the third intermediate in the aqueous cleavage of the Si-N bond of Si(NH2)3-NHSiH3 (a cluster model of silicon nitride) by water (helped by H2PO4⁻) (3 further explicit waters, etchant at 1 mol/L, associative path; at this point: adduct) was studied in ωB97M-V/SMD//B3LYP-D4, where its Si-N Wiberg bond order (bond to the leaving group) equals 0.42, its IAO charge on the central Si atom equals 1.73 e, its IAO atomic charge on the departing N atom equals -0.95 e and its Wiberg bond order (WBO) of the new silicon–oxygen bond equals 0.71.
the tetragonal (P42/nmc) phase of Hf$_{0.5}$Zr$_{0.5}$O$_{2}$ doped with Ca on 3.12% of cation sites, with 1.56% of the O sites vacant for charge compensation (coherent with the (111) plane of the polar phase at -3% biaxial strain, in its own most stable orientation, one SQS supercell (Zr$_{16}$Hf$_{15}$CaO$_{63}$)) was studied in DFT (LDA) (remark: the same calculation in r2SCAN+rVV10 missed its lab check; the tetragonal cell is distorted, and is tetragonal only on average), where its energy relative to the polar orthorhombic Pca2_1 film equals -26.7 meV per formula unit.